According to r2SCAN with semicore states, a Ga atom (bonded to 4 O at 1.78 to 1.94 Å) in amorphous Ga2O3 (defect-free, quenched sample 5) (remark: such values missed their lab check; a learned potential made the glass; the sign means little, as η is near 1) has a quadrupole interaction constant C_Q of the ⁷¹Ga nucleus of 29.6 MHz. At the LAK on r2SCAN geometries level, a Zn atom (neighbours O at 1.93, 1.95 and 2.02 Å; H at 1.66 Å; nearest metal Zn at 2.92 Å; 1.66 Å from the defect) at an O vacancy holding one H (charge -1; as H on metal; the missing O was bonded to 1 Ga and 2 Zn; nearest metals Zn at 1.4 Å, Ga at 1.6 Å, Zn at 2.3 Å, Zn at 3.2 Å and Zn at 3.3 Å) in amorphous Ga-Zn oxide (Ga:Zn = 1:2) (remark: such values missed their lab check; a learned potential made the glass; metals trap two of the electrons, and in HSE06 such forms are almost never as stable as charge +1) shows a C_Q(⁶⁷Zn) of -7.2 MHz and an EFG asymmetry parameter η of 0.84. At the r2SCAN level, an O atom (bonded to 3 Ga; 2.96 Å from the defect) at an O vacancy with one H 2.9 Å away (charge -1; as H on metal; the missing O was bonded to 3 Ga; the metals nearest to the vacant site are Ga at 1.6 Å, Ga at 1.6 Å, Ga at 2.1 Å, Ga at 3.4 Å and Ga at 3.4 Å) in amorphous Ga-Zn oxide (Ga:Zn = 5:1) (remark: such values missed their lab check; a learned potential made the glass; metals trap two of the electrons) shows a NQCC C_Q for ¹⁷O of 5.68 MHz and an EFG asymmetry parameter η of 0.34. According to PBEsol on HSE06 geometries, titanium incorporated on the hafnium sublattice paired with interstitial hydrogen in ordered Hf₀.₅Zr₀.₅O₂ (space group Pc) (polar orthorhombic phase, Hf and Zr in alternate (001) planes, charge 0, spin 1/2, about C1 symmetry, nucleus: Hf with 7 O at 2.02 to 2.26 Å, 3.99 Å from the atom with the most spin) (remark: hardly checked against measurements for such a metal; the isotropic part lacks core polarization) has an isotropic component of the ¹⁷⁷Hf hyperfine tensor of 1.86 MHz and a dipolar ¹⁷⁷Hf hyperfine coupling constant T (A∥ = a_iso + 2T) of 0.15 MHz. At the optB88-vdW on rev-vdW-DF2 geometries level, an ordered monolayer of the phosphonic acid C2H7O3P (R-PO(OH)2 → RPO3H* + ½ H2, R = ethyl) on bare Ni(111) (3.85 molecules per nm², 1 per cell) (remark: this kind of calculation missed its lab check; such changes were mostly too negative; noisy by about 0.05 eV) shows a work function shift relative to the uncoated surface of -1.10 eV. According to harmonic transition-state theory on RPBE//rev-vdW-DF2, N₂O(ads) → N₂(ads) + O(ads) on Rh(111) at a CO precoverage of 9.9 nm⁻² (in-plane cell area 1.01 nm²) (remark: the saddle is mainly another motion than the bond's breaking; the reactant is unbound in this method, so this means little) has a log10 of the rate constant of the forward reaction in s⁻¹ at 200 °C of -0.8, a log10 of the rate constant of the forward reaction in s⁻¹ at 300 °C of 1.4 and a log10 of the rate constant of the forward reaction in s⁻¹ at 400 °C of 3.0. According to r2SCAN, an O atom (bonded to 2 In and 1 Ga; 2.84 Å from the defect) at an O vacancy (charge 0; the missing O was bonded to 2 In and 2 Ga; nearest metals Ga at 1.7 Å, In at 2.3 Å, Ga at 2.4 Å, In at 2.5 Å and Ga at 3.5 Å) in amorphous ternary oxide containing indium and gallium in a mole ratio of 3 to 1 (remark: such values missed their lab check; a learned potential made the glass; the structure isn't a minimum in HSE06; it may ionize in a larger cell) has a NQCC C_Q for ¹⁷O of 5.66 MHz and an EFG asymmetry parameter η of 0.32. According to HISS, aluminum incorporated on the carbon sublattice in 4H-carborundum (C site with quasi-cubic stacking, spin magnetic moments of 1 μB in the +2 charge state and 2 μB in the +1 charge state, with the +1 state in a metastable atomic configuration) (remark: the same atoms are lower as another defect; the spin is unsure; this method missed its lab check) has an E(2+/+) - E_VBM of 1.25 eV and an E_CBM - E(2+/+) of 2.43 eV. According to HSE06, gallium incorporated on the aluminum sublattice paired with silicon incorporated on the aluminum sublattice in wurtzite aluminium nitride (charge-state-specific ground-state geometry) (remark: its two charges lie on unlike sites or axes; not checked against measurements) has a thermodynamic transition level ε(+1/-1) relative to the valence band maximum at a hydrostatic volumetric strain of -1.5% of 5.466 eV, a thermodynamic transition level ε(+1/-1) relative to the valence band maximum at a hydrostatic volumetric strain of +1.5% of 5.316 eV, an ε(+1/-1) − E_VBM at -2% biaxial (001) strain of 5.620 eV, an ε(+1/-1) − E_VBM at +2% biaxial (001) strain of 5.115 eV, a CTL (+1/-1) from the valence band edge at -1% strain, [100] uniaxial loading, most favourable orientation of 5.436 eV and a CTL (+1/-1) from the valence band edge at +1% strain, [100] uniaxial loading, most favourable orientation of 5.341 eV. At the r2SCAN level, an O atom (bonded to 1 In, 1 Ga and 1 Zn; 2.40 Å from the defect) at an O vacancy holding two H (charge +2; as one H on metal and a hydroxyl; the missing O was bonded to 1 In and 2 Ga; nearest metals Ga at 1.9 Å, Ga at 2.2 Å, In at 2.8 Å, In at 3.4 Å and In at 3.5 Å) in non-crystalline In–Ga–Zn oxide with [In]:[Ga]:[Zn] = 3:1:1 (remark: such values missed their lab check; a learned potential made the glass) shows a NQCC C_Q for ¹⁷O of 3.75 MHz and an EFG asymmetry parameter η of 0.86. According to rev-vdW-DF2, subsurface interstitial N under the Mo/Si-terminated tetragonal MoSi₂(110) surface (weakest-bound N at 5.6 atoms/nm² (3/cell), most stable subsurface site at depth ≤ 2.15 Å, others still adsorbed) (remark: this method missed its lab check on pure metals; metastable, as a structure with another adatom moved lies lower) has a relative energy (on-surface nitrogen taken as zero) of 0.98 eV. At the HSE06-D3(BJ)//r2SCAN+rVV10 level, the reaction O-VOCl2* + H2O → O-VCl2(OH)2* (addition across a double bond; following O-H* + VOCl3 → O-VOCl2* + HCl; the grafted V is bonded to one O of the surface) on α-cristobalite SiO₂(101) with 4.9 Q3 silanols (single Si-OH) per nm² (A = 1.63 nm² per surface cell) (remark: not checked against measurements) shows a ΔE_ads before reaction (negative if bound) of -0.73 eV, a reaction energy ΔE, separated reactants → product of 0.51 eV and a ΔE_rxn from the separated reactants to the product, at the most favourable site found of 0.35 eV. According to BEEF-vdW on rev-vdW-DF2 geometries, an ordered monolayer of the alcohol C4H10O (R-OH → RO* + H*, R = butyl, H* on a surface anion) on bare tetragonal SrTiO3(001), TiO2-ended (3.3 molecules per nm², 1 per cell) (remark: this kind of calculation missed its lab check; such changes were mostly too negative) has a WF shift vs. uncoated substrate (flat-band vacuum-level step) of -0.64 eV. At the PBEsol on rescaled r2SCAN geometries level, an unsupported Ø 1.06 nm nanowire with [001] axial orientation, made of Al₃Ti (titanium trialuminide) (space group I4/mmm) (D0₂₂ structure, 48 atoms per repeat, Al₃₆Ti₁₂, 300 K, current along the wire axis) (remark: not checked against measurements; partly reconstructed from the ideal cut; functionals differ widely on its moments) shows a ballistic-limit conductance (chemical potential shift Δμ = -0.2 eV) of 3.76 G₀, a ballistic-limit conductance (chemical potential shift Δμ = -0.1 eV) of 4.27 G₀, a ballistic-limit conductance (chemical potential shift Δμ = +0.1 eV) of 3.53 G₀ and a ballistic-limit conductance (chemical potential shift Δμ = +0.2 eV) of 3.77 G₀. At the HSE06 level, Nb on Ga's site in luzonite Ga3AlAs4 (space group P-43m) (an ordered alloy) shows a zero-phonon line for electron capture in charge state +1 of 1.26 eV, a relaxation energy for electron capture in charge state +1 of 0.12 eV, a mean phonon energy ħω for electron capture at q = +1 of 30 meV, a lower-bound Huang-Rhys factor for capture of an electron by the defect with charge +1 of 4.0, a classical barrier height Eb for radiationless electron capture at defect charge +1 of 2.67 eV and an emission peak energy for radiative electron capture in charge state +1 of 1.14 eV. According to PBEsol, cleavage through a sheet of Au on Co sites in the (0001) plane of Co (space group P63/mmc) (4.78 Au per nm² or 1 per 4 primitive cells of the plane, neutral cell, cut between atomic planes 1.98 Å apart) has an energy per unit area to pull the two half-crystals rigidly apart by 0.25 Å of 0.397 J/m², an energy per unit area to pull the two half-crystals rigidly apart by 0.45 Å of 0.997 J/m², an energy per unit area to pull the two half-crystals rigidly apart by 0.51 Å of 1.190 J/m², an energy per unit area to pull the two half-crystals rigidly apart by 0.65 Å of 1.638 J/m², an energy per unit area to pull the two half-crystals rigidly apart by 0.9 Å of 2.365 J/m² and an energy per unit area to pull the two half-crystals rigidly apart by 1.4 Å of 3.400 J/m². At the LAK on r2SCAN geometries level, silicon-doped BP (F-43m) with a dopant concentration of 6.7×10²⁰ atoms/cm³ (1.56% of the boron replaced) (periodic dopants in charge state q = 0, undoped lattice parameters from r2SCAN, w/o SOC) (remark: not checked against measurements) shows an electron–dopant scattering potential (rms matrix element × cell volume) for states 0.69 Å⁻¹ apart and 0.04 eV from the band edge of 13 eV Å³. According to r2SCAN on HSE06 geometries, antimony incorporated on the yttrium sublattice in cubic yttrium sesquioxide (space group Ia3̄) (charge +1, spin 1/2, on the Y site with 6 O at a mean 2.28 Å, about C3 symmetry, nucleus: O with 1 Sb at 2.12 Å and 3 Y at 2.32 to 2.40 Å, 2.12 Å from the atom with the most spin, mean of 3 alike) (remark: this charge is never the stable one) has a quadrupolar coupling constant χ of oxygen-17 of -4.48 MHz and a net unpaired spin inside the atomic Voronoi polyhedron of 0.079 electrons. According to r2SCAN with semicore states, an O atom (bonded to 1 In and 2 Zn at 1.92 to 2.17 Å) in amorphous ternary oxide containing indium and zinc in a mole ratio of 2 to 1 (defect-free quenched configuration #3) (remark: such values missed their lab check; a learned potential made the glass) has a NQCC C_Q for ¹⁷O of -1.98 MHz. According to HISS, silicon incorporated on the arsenic sublattice paired with a gallium monovacancy in zinc blende gallium monoarsenide (space group F4̄3m) (net magnetization 1 μB (q = -1), 0 μB (q = -2)) (remark: one charge is never the lowest (negative U); from an extrapolated curve; such barriers missed their lab check, and real ones can be far lower) has a classical electron-capture energy barrier from the crossing of the configuration-coordinate curves, initial charge -1 of 0.43 eV. At the r2SCAN+rVV10 level, the etch step (*N)3Si(NH2) + HF(g) → (*N)2SiF(NH2) + *NH (HF breaking the Si-N back bond) on (101̄0)-oriented β-Si₃N₄ covered by NH₂ and NH species at respective areal densities of 4.5 and 4.5 per nm² (simulation cell of 1.32 nm²) shows a HOMO level of the slab before the etch step (E_vac = 0) of -4.84 eV, a vacuum-referenced lowest unoccupied eigenvalue of the slab prior to the step of -0.72 eV and a change Δp in the outward component of the cell's electric dipole moment from the starting surface to the activated complex of -0.28 e Å. According to r2SCAN on HSE06 geometries, calcium incorporated on the aluminum sublattice paired with chlorine incorporated on the oxygen sublattice in α-aluminum(III) oxide (space group R3̄c) (charge +2, spin 1, about C1 symmetry, nucleus: O with 4 Al at 1.87 to 2.24 Å and 1 O at 2.11 Å, with the most spin) has a quadrupolar coupling constant χ of oxygen-17 of -8.42 MHz and a net unpaired spin inside the atomic Voronoi polyhedron of 0.514 electrons. According to harmonic transition-state theory on rev-vdW-DF2, the reaction Ru(Me-amd)2(CO)2* + O* → Ru(Me-amd)(CO)2* + CH3NC(CH3)(O)NCH3* on Ru(0001) (Me-amd: N,N'-dimethylacetamidinate) (remark: this method missed its lab check on barriers; a ligand is bound by another atom than usual; the saddle is only one stage's, and another may be higher; the barrier may be far too high, as the path may not begin at the reactant's lowest pose; DFT didn't follow the whole path) has a log10 of the reverse rate coefficient in s⁻¹ per surface site at 300 °C, for unit coverages of the reacting species of -2.2. At the r2SCAN+rVV10//rev-vdW-DF2 level, the reaction Hf(N(CH3)2)3(Cp)* + H* → Hf(N(CH3)2)2(Cp)* + HN(CH3)2* on Si-terminated HfSi(210) (axes b < c < a) (remark: this method puts whole depositions too far uphill) shows a reaction energy with each species adsorbed separately of -2.07 eV. According to r2SCAN, a Ga atom (bonded to 4 O; 3.39 Å from the defect) at an O vacancy holding two H (charge +2; as one H on metal and a hydroxyl; the missing O was bonded to 2 Ga and 1 Zn; nearest metals Ga at 1.8 Å, Ga at 1.9 Å, Zn at 3.2 Å, Ga at 3.4 Å and Ga at 3.5 Å) in amorphous ternary oxide containing gallium and zinc in a mole ratio of 2 to 1 (remark: not checked against measurements; a learned potential made the glass; without the cell's charged background, about 0.2 eV higher per unit of positive charge; with the core hole its sign may differ) has a Ga 1s binding energy shift without final-state effects, relative to the Ga average in the defect-free film of -0.22 eV and an initial-state gallium 1s core-electron binding energy minus that of the same atom without the defect of 0.09 eV. At the HISS level, an O vacancy with 2 N in place of 2 O beside it near the interface of monoclinic HfO2(001) on amorphous SiO2 (0.7 Å into the monoclinic HfO2 from interface 1) (remark: one site in one model; the defect moves or rebonds away from this site; includes a wider rearrangement of the stack; the same calculation in HSE06 missed its lab check) shows a (-1/-2) charge transition level above the VBM of monoclinic HfO₂ of 5.62 eV. At the PBEsol ΔSCF on r2SCAN+rVV10 geometries level, a surface Cu atom (bonded to H and O, and to C of the adsorbate; 0.6 Å below the adsorbate-free surface's top heavy atom) beside reacted AlEt3 (split into C4H10Al (on Cu and O) and C2H5O (with O from the slab, with no bond to the surface)) on clean Cu₂O(111) surface (adsorbate coverage of 0.81 per nm²) (remark: its lab check passed, but had no case like this; another termination may be more stable; the surface is metastable, as it has a lower form; its calibration, in a metal, may not carry over; other products may be lower; less sure for a transition metal in a compound) shows a Cu 2p3/2 binding energy (referenced to the vacuum level of the adsorbate-free surface, calibrated to one measured line) of 937.97 eV. According to r2SCAN+rVV10, a C atom (in C5H5Ru; bonded to H, 2 C and Ru; one of 5 alike) of the adsorbed product of the step RuCp2 → Ru(C5H5)* + C5H5* on p(2×2)-O/Pt(111) (0.25 ML, fcc hollow) (adsorbate coverage of 0.94 per nm²) (remark: the program warned about the relaxation's electronic state; the product may have lower forms) has a bonded C–H distance of 1.08 angstrom, a C–C bond length of 1.43 angstrom, a bonded C–Ru distance of 2.14 angstrom and a height above the topmost non-hydrogen atom of the adsorbate-free surface of 3.2 angstrom. According to r2SCAN, InN (indium mononitride) (space group P6₃mc) (wurtzite phase, under pure shear stress on the (101̄0) plane in the [1̄21̄0] direction) has a strain energy at 1.4% shear strain of 0.5 meV atom⁻¹, a strain energy at 3.5% shear strain of 3.4 meV atom⁻¹, a strain energy at 7% shear strain of 13.3 meV atom⁻¹, a strain energy at 10.5% shear strain of 29.5 meV atom⁻¹, a strain energy at 14% shear strain of 51.1 meV atom⁻¹ and a strain energy at 17.5% shear strain of 77.3 meV atom⁻¹. At the LDA level, antipolar orthorhombic (Pbca) Hf0.5Zr0.5O2 (clamped to the polar phase's (011) plane at -1% biaxial strain, in its own lowest orientation, one quasi-random Hf16Zr16O64 cell) (remark: not checked against measurements) shows a smallest pseudocubic lattice constant of 4.973 angstrom, an intermediate axis length of the pseudocubic unit cell of 5.013 angstrom and a longest pseudocubic lattice constant of 5.146 angstrom. According to r2SCAN ΔSCF on HSE06 geometries, a Si atom (bonded to 1 O at 1.70 Å and 2 Si at 2.41 to 2.43 Å; 3.9 Å from the defect's centre; 0.3 Å into the Si from the interface) at an O vacancy with added H (charge +1; 1.7 Å into the amorphous HfO2 from the interface) in a stack of HfO2 on Si(001) (remark: atoms' shifts narrowly missed their lab check; one small model of the interface; atoms move off their sites; the passivant doesn't stay bonded at the defect; the frozen core made Si's shifts 12% too large in test molecules) has a binding-energy shift of the Si 2p photoemission line from its mean position in the defect-free Si interior of 1.26 eV. According to HSE06-D3(BJ)//r2SCAN+rVV10, the etch step (*Ge)(*Si)GeF2 + HF(g) → (*Ge)GeF3 + *SiH (HF breaking the Ge-Si back bond; once the site has reacted with 1 HF) on Si0.5Ge0.5(100)-(2×1), with one H on each dimer atom (at the Ge that starts bonded to F at 1.75, F at 1.77, Si at 2.39 and Ge at 2.43 Å, whose 2.39 Å bond breaks, 1.22 nm² cell) (remark: its k-points omit Γ, so the gap may be too wide; one random arrangement of the alloy) has a computed thin-slab energy gap before the reaction step, taking surface states into account of 2.13 eV, a HOMO level of the slab before the etch step (E_vac = 0) of -5.65 eV, a vacuum-referenced lowest unoccupied eigenvalue of the slab prior to the step of -3.52 eV, a computed Eg of the thin slab at the TS, surface states included of 1.81 eV and a computed band gap of the thin slab with adsorbed products, including surface states of 2.24 eV.